crystal & space group & system & functional & remark & result \\
\hline
HfMnCoGe & F-43m & - & PBEsol & - & wavenumber of the lowest-lying optical phonon at the Brillouin zone centre (negative if imaginary) 187.2 1/cm \\
stannite SnHgCu₂S₄ & - & under biaxial strain of +1.5% in the (001) plane & PBEsol & - & elastic strain energy 2.057 meV/atom; average of the two in-plane principal stresses (tension taken as positive) 1.049 GPa \\
Bi3SbSe4Te2 & Cm & - & PET-OMAD-S+D3(BJ) (machine-learned potential) & - & ΔE_f -0.31 eV atom⁻¹ \\
HfTiNbGa & Cmm2 & - & HSE06 & - & volume per atom 18.0 A^3/atom \\
HgMnSeTe & Cm & - & r²SCAN & - & Voigt–Reuss–Hill shear modulus 13.16 GPa; Young's modulus E in the Hill approximation 35.93 GPa; max. atomic spin moment m_s 4.461 μ_B; Poisson's ratio ν_H in the Hill approximation 0.364; v_L (polycrystal) 3.120 km s⁻¹; polycrystalline shear wave velocity 1.441 km s⁻¹ \\
In₄Cu₂SbPTe₄ & C222 & - & r²SCAN & doubtful: the gap is so narrow that the bands may be inverted & hole eff. mass (directional harmonic avg.) 0.089 m_e \\
HHgCl₃ & P-1 & under an applied pressure of 1.5 GPa & HSE06+D3 & - & calculated smallest direct gap 4.417 eV \\
ZnMg₄S₄Te & I-4 & - & PBEsol & - & volume per atom 23.6 A^3/atom \\
ScCsS₂ & P6₃/mmc & under an applied pressure of 1.5 GPa & r²SCAN & - & wavenumber of the lowest-lying optical phonon at the Brillouin zone centre (negative if imaginary) 51.65 1/cm; average high-frequency dielectric constant 5.404; directionally averaged long-wavelength refractive index 2.325; birefringence Δn (n_e − n_o) -0.192 \\
Cs3TaO2S2 & Imm2 & - & PET-OMAD-S (machine-learned potential) & doubtful: it relaxed to a cell whose proportions differ from the given one's by over 8% & volume per atom 36.3 A^3/atom \\
CuNiBa₂As₂ & P-6m2 & - & PBEsol & doubtful: two programs disagree under PBEsol & (ρλ)_c 433.8 10⁻¹⁶ Ω m² \\
ZnMg₃O₄ & P3m1 & under biaxial strain of +1.5% in the (0001) plane & rigid-ion Morse (force field) & - & volume per atom 12.2 A^3/atom \\